{"compound": "Rb3CuSe2 (rubidium copper selenide)", "space_group": "R-3c", "method": "r²SCAN+rVV10, for its lowest face", "surface energy [J/m^2]": 0.27, "ionisation potential (IP) of the facet [eV]": 2.70}